DFT results

amorphous InGaZnO4 (cooled at 270 K/ps), O atom (bonded to 1 In, 1 Ga and 1 Zn; 3.70 Å from the defect) at interstitial H (charge -1; as a hydroxyl; nearest metals Zn at 2.4 Å, Zn at 2.5 Å, In at 2.7 Å, In at 2.8 Å and Ga at 3.2 Å) by r²SCAN (remark: not checked against measurements; a learned potential made the glass; metals trap two of the electrons, and in HSE06 such forms are almost never as stable as charge +1; without the cell's charged background, about 0.2 eV higher per unit of positive charge; with the core hole its sign may differ) -> O 1s binding energy shift in the initial-state approximation, relative to the O mean in the pristine film -0.62 eV, initial-state O 1s core-level binding energy shift relative to the same atom in the defect-free structure 0.00 eV